formula & space group & system & functional & remark & result \\
\hline
V-for-W substitution in freestanding monolayer 2H-WSe$_2$ & - & - & dielectric-dependent range-separated hybrid r2SCAN & such values missed their lab check & (0/+) charge transition level above the VBM 0.12 eV; (0/+) charge transition level below the CBM 2.46 eV; ε(+1/0) vs. vacuum -5.65 eV; (−/0) charge transition level above the VBM 0.90 eV; (−/0) charge transition level below the CBM 1.68 eV; ε(0/-1) vs. vacuum -4.87 eV \\
3C-SiC & - & calcium incorporated on the silicon sublattice (Ca$_{\mathrm{Si}}$) & r2SCAN with HSE06 band edges & - & (0/+) charge transition level above the VBM 0.94 eV; (0/+) charge transition level below the CBM 1.28 eV; (−/0) charge transition level above the VBM 1.44 eV; (−/0) charge transition level below the CBM 0.79 eV \\
InGaZnO4 & P2/m & vacancy of O next to a vacancy of O, with its cations ordered, on the O site with 2 Ga + 2 Zn neighbours at a mean 1.99 Å and the O site with 2 Ga + 2 Zn neighbours at a mean 1.99 Å, net spin 1 μB at charge +1 and 0 μB at charge 0, in a metastable form at charge +1 & hybrid DFT (HSE06) & one charge is never the lowest (negative U) & (0/+) charge transition level above the VBM 2.24 eV; (0/+) charge transition level below the CBM 0.78 eV \\
α-quartz GeO2 & P3121 & interstitial Li & HSE06 + a hydrogenic model with r2SCAN's band mass & a lower state may be missing; the host's gap may be too narrow; this method missed its lab check & (0/+) charge transition level above the VBM 5.70 eV; (0/+) charge transition level below the CBM 0.16 eV \\